{"formula": "SnC2O4", "sg": "C2/c", "xc": "HSE06", "computed maximum gap around the Fermi energy [eV]": 3.811, "computed E_LUMO − E_HOMO [eV]": 3.811}
{"formula": "TaCoGe", "sg": "Pnma", "xc": "r2SCAN", "formation energy per atom [eV per atom]": -0.38}
{"formula": "AuGa(100) surface", "sg": "Pnma", "case": "9.1 Å film", "xc": "r2SCAN", "surface energy [J m⁻²]": 0.92}
{"formula": "TaNb₃W₃Mo", "sg": "R3m", "case": "neutral Mo-on-Nb antisite defect (Mo_Nb) (next to 6 Nb and 2 W), 32-atom cell", "xc": "MS-B86bl", "DOS near EF (about ±0.4 eV) [states/eV per atom]": 0.669}